First-principles data

With DFT (r2SCAN), we obtain for SnFeNb6 [Pm-3, No. 200] an absolute local spin moment on Fe including SOC of 2.76 μB.
Calculations on OsBr2Cl8 [C2/m, No. 12] with r²SCAN+rVV10 yield an absolute local spin moment on Os including SOC of 1.35 μB.
With r²SCAN+U+rVV10, we obtain for Na2MnI2Cl2 [C2/m] an absolute local spin moment on Mn including SOC of 4.42 μB.
Calculations on PuAgRbSeS2 [P21/m, No. 11] with r²SCAN+rVV10 yield an absolute local spin moment on Pu including SOC of 3.94 μB and a net spin moment with SOC of 3.89 μB per formula unit.